Within r2SCAN, the (110) surface of CrPt5 in P4/mmm (7.7 Å film) is found to have a work function φ of 5.25 eV. Within SCAN, the (11-20) surface of SnAgSc in P-6m2 (film 9.3 angstroms in thickness) is found to have a work function φ of 4.38 eV.